According to HSE06+D3, antimony selenobromide (SbSeBr) (P6_3mc) has a computed Eg of 1.5 eV. In the lab, SbSeBr (SbSI type, Pnma) shows a band gap of 1.84 eV.

According to PBEsol, intermetallic MgY3Rh3Zn2 (Amm2) has a heat of formation of -0.7 eV atom⁻¹.